HSE06 hybrid DFT gives Zn15Hf16OsO48 (R3) a theoretical Eg^SOC of 2.70 eV, a crystallographic density Dx of 8.58 g/cc and an E_compound − E_competing phases of 96 meV per atom.